Task: estimate the Stillinger-Weber (force field) result for ordered ZnSe$_{0.4}$Te$_{0.6}$ [R3m].
Answer: compression modulus 70 GPa

Task: estimate the DFT (PBE) result for Cd2BiSbGa2S8 [C2] (remark: doubtful: the cell and its end members may not have kept one structure).
Answer: ΔH$_{mix}$ relative to CdBiGaS$_4$ (I$\bar{4}$) and CdSbGaS$_4$ (I$\bar{4}$) 0.442 meV per atom

Task: estimate the DFT (PBEsol) result for intermetallic W$_2$NiAl$_5$ [P4/mmm].
Answer: largest on-site spin moment 0.161 μB

Task: estimate the PW91 result for ordered ZrSi$_{0.5}$Ge$_{1.5}$ [Cm].
Answer: electronic DOS in a window of about ±0.4 eV centered on the Fermi energy 0.278 states/eV per atom and ΔH$_{mix}$ relative to ZrGe$_2$ (Cmcm) and ZrSi$_2$ (Cmcm) 13.84 meV per atom

Task: estimate the MEAM (force field) result for the fcc palladium(001) surface (13.6 Å thin film).
Answer: surface energy 1.73 J/m²
Experimentally, Pd (fcc, Fm-3m) has a mean surface energy of 2.1 J/m².

Q: What does DFT (r2SCAN) give for a (100) slab of palladium platinum silicide PdPtSi$_2$ [Pmn2$_1$] (3.6 Å thin film)?
A: The electronic DOS in a window of about ±0.2 eV centered on the Fermi energy is 0.603 states/eV per atom.

Task: estimate the EAM (force field) result for the (010) surface of TaW [Cmmm] (18.5 Å film).
Answer: surface energy 2.26 J/m²

Q: What does DFT (PBEsol) give for a neutral Si-on-Ge antisite in Si3C2Ge [Pmm2] (24-atom cell)?
A: The electronic DOS in a window of about ±0.4 eV centered on the Fermi energy is 0.131 states/eV per atom.

Task: estimate the DFT (PBEsol) result for a neutral Ba vacancy (site 1 of 3) in Ba3HfTi2O9 [Cm] (30-atom cell) (remark: doubtful).
Answer: calculated largest energy gap near the Fermi level 2.309 eV

Task: estimate the revPBE result for a neutral In-on-Sc antisite ($\mathrm{In_{Sc}}$) (site 3 of 3) in scandium indium nitride Sc$_6$InN$_7$ [Immm] (calculated in a cell of 28 atoms).
Answer: calculated largest energy gap near the Fermi level 0.674 eV and calculated E$_{LUMO}$ − E$_{HOMO}$ 0.674 eV

Task: estimate the PBEsol+D3(BJ) result for a 2D form of ordered AsSbSe$_{0.5}$S$_{2.5}$ (remark: doubtful).
Answer: E$_{vac}$ − E$_{VBM}$ 4.96 eV

Task: estimate the DFT (r2SCAN) result for the lithium palladium oxide Li$_2$PdO$_2$ [Immm] (remark: doubtful: it includes the strain energy of another functional's geometry).
Answer: E$_f$ -1.55 eV atom⁻¹

Q: What does DFT (PBE) give for the C$_2$SiW(11$\bar{2}$0) surface [P3m1] (4.7 Å thin film)?
A: The avg. NN distance r$_{NN}$ is 1.876 Å, the geometric slab thickness excluding atomic radii is 3.261 Å and the shortest interatomic distance d$_{min}$ is 1.825 Å.

Q: What does PW91 give for the (010) surface of Co2Ag2Al3 [Cm] (7.1 Å film) (remark: doubtful: it includes the strain energy of another functional's geometry)?
A: The surface energy is 1.72 J/m².

Task: estimate the PET-MAD-S 1.6 (machine-learned potential) result for Zr3Ru3V2Si [P-6].
Answer: volume 16.5 Å³/atom

Task: estimate the LDA (VWN) result for the fcc nickel(111) surface (4.1 Å thin film).
Answer: magnetic moment 0.70 μB per atom